Calculated properties

Task: estimate the DFT (r2SCAN) result for an O atom (bonded to 2 Ga and 1 Zn; 3.14 Å from the defect) at an O vacancy holding one H (charge -1; as H on metal; the missing O was bonded to 1 In, 1 Ga and 1 Zn; nearest metals In at 1.7 Å, Ga at 1.8 Å, Zn at 2.1 Å, Zn at 2.8 Å and Ga at 3.1 Å) in melt-quenched amorphous InGaZnO<sub>4</sub> (quench rate 3 K/ps) (remark: not checked against measurements; a learned potential made the glass; metals trap two of the electrons, and in HSE06 such forms are almost never as stable as charge +1; without the cell's charged background, about 0.2 eV higher per unit of positive charge; with the core hole its sign may differ).
Answer: initial-state O 1s core-level binding energy shift relative to the O average in the defect-free film -0.44 eV and O 1s binding energy shift in the initial-state approximation, relative to the same atom without the defect -0.04 eV